{"compound": "Pb2B2O5", "space_group": "P1", "system": "(101) surface", "method": "r²SCAN", "surface energy [J/m2]": 0.6}
{"compound": "Ba2Cu2ThTe5", "space_group": "C2/m", "method": "r2SCAN+rVV10", "volume [Å³/atom]": 32}